Calculations on SnGeO2S2 (Cmmm) (at 8 GPa) with GGA-PBE (remark: doubtful) yield a density of states within about 0.2 eV of the Fermi level of 0.092 states/eV per atom.

Calculations on TiZrGe (Cmcm) (-2.4% biaxial strain in the (001) plane) with RPBE yield a density of states at the Fermi level of 1.267 states/eV per atom, an energy relative to the unstrained cell of 16.97 meV/atom and a mean in-plane stress, positive in tension of -6.280 GPa.